compound	space group	system	theory	result
Zr6RhSb2	P-62m, no. 189	-	r²SCAN	colour parameter L* 78; a* -1; CIELAB b* 6; chroma (C*ab) 6
Ni17S18	R-3m, no. 166	-	r²SCAN	dNN(Ni–S) 2.31 angstrom
Th2Al	I4/mcm	-	r²SCAN	dip position in the reflection spectrum 600 nm; reflectance R(λ_dip) 72 %
HfZrRuRh	F-43m, no. 216	99Ru Mössbauer spectrum	r²SCAN	Ru Mössbauer shift δ (w.r.t. Ru metal) 0.03 mm/s; e²qQ for Ru 0.00 mm/s